First-principles data

clean GaN(10-10), ordered monolayer of the phosphonic acid C11H23O3P (R-PO(OH)2 → RPO3H* + H*, R = undec-10-enyl, H* on a surface anion), 3.04 molecules per nm², 1 per cell by rev-vdW-DF2 (remark: protons moved, so the layer isn't quite the equation's product) → total number of gauche linkages in the tails 0 per cell, avg. no. of bonds to substrate 2 per molecule, bond length ⟨r(O_mol–Ga_surf)⟩ 1.85 Å
clean rutile SnO2 (110) surface, ordered monolayer of the amine C12H27N (R-NH2 → RNH2*, R = dodecyl), 4.66 molecules per nm², 2 per cell by rev-vdW-DF2 (remark: sensitive to the slab's thickness; not every molecule is bonded to the surface) → total number of gauche linkages in the tails 0 per cell, avg. no. of bonds to substrate 0.5 per molecule, adsorbate nitrogen to surface tin bond length 2.26 Å
bare WC(0001), ending in W, ordered monolayer of the carboxylic acid C13H26O2 (R-COOH → RCOO* + ½ H2, R = dodecyl), 5.47 molecules per nm², 2 per cell by rev-vdW-DF2 (remark: a carboxylate has bent over, and binds through its carbon too) → total number of gauche linkages in the tails 0 per cell, avg. no. of bonds to substrate 3.5 per molecule, bond length ⟨r(O_mol–W_surf)⟩ 2.05 Å, bond length ⟨r(C_mol–W_surf)⟩ 2.50 Å
Si(111), with one OH on each top Si atom, ordered monolayer of the aminosilane C8H21NSi (O-H* + R-SiMe2(NMe2) → O-SiMe2R* + HNMe2, R = butyl), 3.13 molecules per nm², 2 per cell by rev-vdW-DF2 → total number of gauche linkages in the tails 0 per cell, avg. no. of bonds to substrate 1 per molecule, bond length ⟨r(Si_mol–O_surf)⟩ 1.67 Å
clean NiAl(110), ordered monolayer of the thiol C10H5F17S (R-SH → RS* + ½ H2, R = 1H,1H,2H,2H-perfluorodecyl), 2.89 molecules per nm², 1 per cell by rev-vdW-DF2 → total number of gauche linkages in the tails 0 per cell, avg. no. of bonds to substrate 2 per molecule, adsorbate sulfur to surface nickel bond length 2.27 Å, adsorbate sulfur to surface aluminum bond length 2.35 Å
bare monoclinic ZrO2(001), ordered monolayer of the thiol C10H5F17S (R-SH → RS* + H*, R = 1H,1H,2H,2H-perfluorodecyl, H* on a surface anion), 3.73 molecules per nm², 1 per cell by rev-vdW-DF2 → total number of gauche linkages in the tails 0 per cell, avg. no. of bonds to substrate 2 per molecule, bond length ⟨r(S_mol–Zr_surf)⟩ 2.76 Å
(111) face of bare nickel, ordered monolayer of the amine C18H39N (R-NH2 → RNH2*, R = octadecyl), 4.81 molecules per nm², 1 per cell by rev-vdW-DF2 → total number of gauche linkages in the tails 0 per cell, avg. no. of bonds to substrate 1 per molecule, adsorbate nitrogen to surface nickel bond length 2.04 Å
pristine α-Al2O3(1-102), ordered monolayer of the alcohol C8H18O (R-OH → RO* + H*, R = octyl, H* on a surface anion), 2.74 molecules per nm², 2 per cell by rev-vdW-DF2 → total number of gauche linkages in the tails 0 per cell, avg. no. of bonds to substrate 1 per molecule, bond length ⟨r(O_mol–Al_surf)⟩ 1.81 Å
Ge(100)-(2×1), with one H on each dimer atom, ordered monolayer of the alkene C13H26O (Ge-H* + R-CH=CH2 → Ge-CH2CH2R*, R = 11-hydroxyundecyl), 3.13 molecules per nm², 1 per cell by rev-vdW-DF2 → total number of gauche linkages in the tails 0 per cell, avg. no. of bonds to substrate 1 per molecule, adsorbate carbon to surface germanium bond length 2.01 Å
(0001) face of bare ruthenium, ordered monolayer of the carboxylic acid C19H38O2 (R-COOH → RCOO* + ½ H2, R = octadecyl), 4.54 molecules per nm², 2 per cell by rev-vdW-DF2 → total number of gauche linkages in the tails 0 per cell, avg. no. of bonds to substrate 2 per molecule, bond length ⟨r(O_mol–Ru_surf)⟩ 2.10 Å
(111) face of bare aluminum, ordered monolayer of the phosphonic acid C11H26NO3P (R-PO(OH)2 → RPO3H* + ½ H2, R = 11-aminoundecyl), 4.15 molecules per nm², 2 per cell by rev-vdW-DF2 → total number of gauche linkages in the tails 0 per cell, avg. no. of bonds to substrate 2 per molecule, bond length ⟨r(O_mol–Al_surf)⟩ 1.95 Å
(110) face of bare niobium, ordered monolayer of the carboxylic acid C19H38O2 (R-COOH → RCOO* + ½ H2, R = octadecyl), 4.34 molecules per nm², 1 per cell by rev-vdW-DF2 (remark: a carboxylate has bent over, and binds through its carbon too) → total number of gauche linkages in the tails 0 per cell, avg. no. of bonds to substrate 9 per molecule, bond length ⟨r(O_mol–Nb_surf)⟩ 2.30 Å, bond length ⟨r(C_mol–Nb_surf)⟩ 2.50 Å
(111) face of bare rhodium, ordered monolayer of the carboxylic acid C12H22O2 (R-COOH → RCOO* + ½ H2, R = undec-10-enyl), 5.36 molecules per nm², 1 per cell by rev-vdW-DF2 → total number of gauche linkages in the tails 0 per cell, avg. no. of bonds to substrate 2 per molecule, bond length ⟨r(O_mol–Rh_surf)⟩ 2.08 Å